aqueous [Sn(C2H3N3)(H2O)3]²⁺, seesaw, singlet, ligand bound by 1 ring N, protonated at ring N; ligand, in any protonation state: 1,2,4-triazole by B3LYP-D4/C-PCM with 12 explicit outer waters => dav(Sn–N_ring) 2.319 angstrom, Sn–water bond distance (avg.) 2.395 angstrom, number of H-bonds donated to outer-shell waters 7, total number of HBs accepted from the outer solvating waters 2